Within PET-MAD-S 1.6 (machine-learned potential), VCu3S3Se (No. 160) is found to have a volume of 20.2 Å³ per atom.